First-principles data

Ti2Ni2InBi (space group I-42d) was studied in HISS, where its hole effective mass m_h* harmonically averaged over directions equals 0.695 m_0, its G_VRH equals 67.69 GPa, its Hill Young's modulus E_H equals 174.3 GPa, its stiffness matrix element C11 equals 235.5 GPa, its stiffness matrix element C12 equals 89.01 GPa and its stiffness matrix element C13 equals 88.39 GPa.
Within PET-OMat-S (machine-learned potential), ScGaAlN3 (space group #156) (-1% [1-100] uniaxial strain) is found to have a V/N of 9.9 Å3/atom.